First-principles data

According to PET-OMAD-S (machine-learned potential), monoclinic In$_2$Ga$_5$Sb$_4$As$_3$ (#8) has an elastic Debye temperature of 240.1 K.
According to DFT-PBEsol, tetragonal HfZr$_2$Al (#139) has an elastic Debye temperature of 319.8 K.
At the PET-OMAD-S (machine-learned potential) level, tetragonal Cs$_2$MgI$_2$Cl$_2$ (#139) shows an elastic Debye temperature of 116.9 K.
According to HISS, monoclinic BaCaPd (#11) has an elastic Debye temperature of 149.7 K.
At the DFT-PBEsol level, Cu2GeSSe2 (Imm2) shows an elastic Debye temperature of 284.5 K.
At the optB88-vdW level, rhombohedral RbIrS$_2$ (#166) shows an elastic Debye temperature of 303.6 K.
According to DFT-PBEsol, hexagonal TiCu$_2$ (#191) has an elastic Debye temperature of 417.9 K.
According to GFN1-xTB (tight binding), InGa2Al2P5 (Imm2) has an elastic Debye temperature of 381.7 K.
At the DFT-HSE06 level, tetragonal Ti$_2$ZrRh (#123) shows an elastic Debye temperature of 349.3 K.
According to optPBE-vdW, Zn2AsBr (I-42d) has an elastic Debye temperature of 188.3 K.
At the DFT (LDA) level, rhombohedral CdZn$_3$S$_3$Se (#160) shows an elastic Debye temperature of 297.0 K.
At the DFT-PBEsol level, trigonal GaSiCN (#156) shows an elastic Debye temperature of 816.3 K.
At the DFT-PBEsol level, tetragonal Ta$_3$W (#123) shows an elastic Debye temperature of 266.3 K.
According to DFT-PBEsol, tetragonal In$_2$BP$_3$ (#119) has an elastic Debye temperature of 362.1 K and a hole mass (harmonic mean over directions) of 0.165 m_e.
At the DFT-PBEsol level, monoclinic Pd$_5$Al (#12) shows an elastic Debye temperature of 310.9 K.
According to SevenNet-l3i5 (machine-learned potential), cubic TaNbMo$_2$ (#216) has an elastic Debye temperature of 206.4 K.
At the DFT-PBEsol level, tetragonal AgAl$_3$As$_2$Se$_2$ (#115) shows an elastic Debye temperature of 282.4 K.
According to DFT-HSE06, Cs2TeO4 (I4/mmm) has an elastic Debye temperature of 245.5 K.
According to DFT-PBEsol, tetragonal CuYGeS$_4$ (#82) has an elastic Debye temperature of 278.7 K.
At the DFT-PBEsol level, orthorhombic SrInCuS$_3$ (#63) shows an elastic Debye temperature of 247.9 K.
At the Stillinger-Weber (force field) level, orthorhombic HgZn$_3$SeS$_3$ (#25) shows an elastic Debye temperature of 268.2 K.
At the DFT-PBEsol level, orthorhombic Ta$_5$Pd (#65) shows an elastic Debye temperature of 271.6 K.
According to DFT (LDA), trigonal CsGaPH (#156) has an elastic Debye temperature of 288.3 K.
At the DFT-PBEsol level, Ag2CdI4 (P-42m) shows an elastic Debye temperature of 107.3 K.
At the DFT-PBEsol level, orthorhombic Rb$_2$AuBr$_3$Cl (#38) shows an elastic Debye temperature of 122.6 K.
According to PET-OMAD-S+D3(BJ) (machine-learned potential), triclinic Sb$_2$Te$_2$SeS (#2) has an elastic Debye temperature of 168.0 K.
At the DFT-PBEsol level, monoclinic Pb$_5$GeTe$_6$ (#12) shows an elastic Debye temperature of 195.6 K.
At the DFT-PBEsol level, BaAuZn2 (R3m) shows an elastic Debye temperature of 168.9 K.
In experiments on Ta2AlC (211 MAX phase, P63/mmc), the Debye temperature is 326 K (calorimetric). At the DFT-PBEsol level, rhombohedral Ta$_2$AlC (#160) shows an elastic Debye temperature of 454.5 K.
At the DFT-PBEsol level, trigonal VW$_2$ (#164) shows an elastic Debye temperature of 371.5 K.
According to DFT-PBEsol, HfRu2In (Fm-3m) has an elastic Debye temperature of 339.9 K.
At the GAM level, tetragonal CsKS (#131) shows an elastic Debye temperature of 127.2 K.